Computed values

According to r²SCAN+rVV10, a short-circuited VN(111)/Al0.86B0.14N(0001)/VN(111) capacitor with a wurtzite film and V-terminated electrodes (8 cation planes thick, ordered alloy with zigzag chains of the rarer cation, rock-salt VN strained to fit the film, single domain, planes counted from the interface that the polarization points away from) (remark: not checked against measurements; an interface reacted) has an out-of-plane polar offset Δz(cation–anion) at cation plane 7 of 0.56 Å and an out-of-plane polar offset Δz(cation–anion) at cation plane 8 of 0.53 Å.
According to r²SCAN+rVV10, a shorted capacitor of tetragonal (P4mm) PbZr0.5Ti0.5O3 (001) between Rh(001) electrodes (16 cation planes thick, ending in (Zr,Ti)O2 below and PbO above, ordered alloy, fcc Rh strained to fit the film, single domain, polarized toward the top interface, planes counted from the interface that the polarization points away from) (remark: not checked against measurements; the electrode is strained by up to 6.0%) has an out-of-plane polar offset Δz(cation–anion) at cation plane 7 of 0.35 Å, an out-of-plane polar offset Δz(cation–anion) at cation plane 8 of 0.47 Å, an out-of-plane polar offset Δz(cation–anion) at cation plane 9 of 0.35 Å, an out-of-plane polar offset Δz(cation–anion) at cation plane 10 of 0.47 Å, an out-of-plane polar offset Δz(cation–anion) at cation plane 11 of 0.35 Å and an out-of-plane polar offset Δz(cation–anion) at cation plane 12 of 0.47 Å.
According to r²SCAN+rVV10, a shorted capacitor of tetragonal (P4mm) PbTiO3 (001) on SrO-ended SrRuO3(001) and under Al(001) (17 cation planes thick, ending in TiO2, cubic perovskite SrRuO3 and fcc Al strained to fit the film, abrupt single-domain model, polarized away from the top interface, reached by spontaneous reversal from the opposite polarity, planes counted from the interface that the polarization points away from) (remark: not checked against measurements; an electrode reconstructed) has an out-of-plane polar offset Δz(cation–anion) at cation plane 7 of 0.33 Å, an out-of-plane polar offset Δz(cation–anion) at cation plane 8 of 0.44 Å, an out-of-plane polar offset Δz(cation–anion) at cation plane 9 of 0.32 Å, an out-of-plane polar offset Δz(cation–anion) at cation plane 10 of 0.43 Å, an out-of-plane polar offset Δz(cation–anion) at cation plane 11 of 0.31 Å and an out-of-plane polar offset Δz(cation–anion) at cation plane 12 of 0.41 Å.